Q: What does rSCAN give for Pt2Zr2TeS2Se5 [No. 6] (remark: doubtful: it includes the strain energy of another functional's geometry)?
A: The enthalpy of mixing ΔH_mix from the Pm end members Zr2Pt2S3Se5 and Zr2Pt2Te3Se5 is 72.90 meV atom⁻¹.